Simulation summary

compound; symmetry; system; functional; remark; substitution energy [eV]
Sn₂AsTe; No. 166; P_Te, substituted fraction x = 1/7; PET-MAD-S 1.6 (machine-learned potential); -; 0.87
intermetallic NiAu₂In; No. 123; Pt_Au, substituted fraction x = 1/16; DFT-HSE06; -; -0.70
NiAs-type titanium monoselenide; -; In_Ti, substituted fraction x = 1/18; r2SCAN+D3(BJ); doubtful: it includes the strain energy of another functional's geometry; 3.35
V3AlC2; P63/mmc; B substituting for C, 1 in 16; DFT-r2SCAN; -; 0.51
BaLaNi2As2; P-3m1; Sb substituting for As, 1 in 8; DFT-r2SCAN; -; 0.64
intermetallic RhNiAuIn; No. 216; Ga_Au, substituted fraction x = 1/8; r2SCAN+rVV10; -; -1.46
B5N3P2; Imm2; C substituting for N (site 2 of 2), 1 in 21; DFT-r2SCAN; -; 1.17
WMoSeTe3; P3m1; Bi substituting for Mo (site 1 of 2), 1 in 6; DFT-HSE06; doubtful: it includes the strain energy of another functional's geometry; 4.39
Hf₄O (hafnium oxide); No. 15; Ta_Hf (14-fold site), substituted fraction x = 1/24; BEEF-vdW; -; 0.83
L10 NiPt; -; Nb_Ni, substituted fraction x = 1/16; PET-OMat-S (machine-learned potential); -; -1.83
intermetallic Pt₃Ni₂CuAl₉; No. 156; Ga_Pt (site 1 of 3), substituted fraction x = 1/9; DFT-HSE06; -; 3.05
Sr₃TaAl₂O₉ (strontium tantalum aluminum oxide); No. 164; Ge_Al, substituted fraction x = 1/6; DFT-PBEsol; -; 1.78
HfNb2WC3; R3m; Mo substituting for Nb (3-fold site), 1 in 14; DFT-HSE06; -; 0.54
V₄AuCuC₂ (vanadium gold copper carbide); No. 187; Pt_Cu, substituted fraction x = 1/4; DFT-HSE06; -; -2.00
Na₂ZnSn₂S₆ (sodium zinc tin sulfide); No. 43; In_Sn, substituted fraction x = 1/8; vdW-DF2; doubtful: it includes the strain energy of another functional's geometry; 0.66
Ba₂Nb₅O₉ (barium niobium oxide); No. 123; Ca_Ba, substituted fraction x = 1/4; PET-OMat-S (machine-learned potential); -; 0.64
intermetallic BaCa₂Mg; No. 12; Cs_Ba, substituted fraction x = 1/8; r2SCAN+SOC; doubtful: it includes the strain energy of another functional's geometry; 1.26
V₂Sn₂S₅Se₃; No. 6; Cl_Se (site 2 of 3), substituted fraction x = 1/6; r2SCAN+D3(BJ); -; -1.59
intermetallic Au₂InSn₃; No. 187; Al_Sn (site 4 of 4), substituted fraction x = 1/18; r2SCAN+D3(BJ)-ATM; doubtful; -0.03
MgLa2InN; P4/mmm; Pb substituting for Mg, 1 in 6; DFT (LDA); doubtful: it includes the strain energy of another functional's geometry; 0.36
intermetallic PtAu₃; No. 25; Pd_Au (site 1 of 3), substituted fraction x = 1/24; optPBE-vdW; -; -0.25
Mg3Ir2Cu; C2/m; Au substituting for Ir, 1 in 8; DFT-r2SCAN; -; -0.34
TaNbAsP; No. 9; Si_As (site 1 of 2), substituted fraction x = 1/8; DFT-r2SCAN; -; 1.00
Cd₅ZnS₃Te₃; No. 8; Ga_Cd (site 2 of 5), substituted fraction x = 1/15; DFT-r2SCAN; doubtful; 1.23